First-principles data

- Al3PAs2 (space group #156): revPBE+D3(BJ) bulk modulus B0 82 GPa
- Al4RhRu3 (space group #229): GGA-PBE bulk modulus B0 203 GPa
- MgCo3O4 (space group Cm): SevenNet-0 (machine-learned potential) bulk modulus B0 112 GPa
- ZrGeO4 (space group #65): MACE-MPA-0 (machine-learned potential) bulk modulus B0 196 GPa; vs experiment: ZrGeO4 (I41/a): bulk modulus 238 GPa